| compound | space group | functional | average of the 4 shortest interatomic distances from the Mo site [angstrom] |
|---|---|---|---|
| Zr4HfMoN6 | C2/m | r²SCAN | 2.110 |